First-principles data

r2SCAN, with independent particles gives Fe$_{2}$HoB$_{2}$ in I4/mmm, No. 139 an imaginary refractive index k of the film at 365 nm of 2.40 and a film refractive index at 365 nm of 2.54.
phonons at Γ and the response to a field (r2SCAN+rVV10) gives kesterite-type ZnCu$_{2}$SiTe$_{4}$ a static permittivity entered in the AMSET transport calculation of 12.4 and an effective polar-mode energy E$_{po}$ of 25 meV.